Calculated properties

Crystal  Space group  Theory  Result
PbHfWO₆  Pc  hybrid DFT (HSE06)  net magnetization 0.0 μ_B/atom
Li9BN4  C2/c  DFT (r2SCAN)  formation energy per atom -0.6 eV atom⁻¹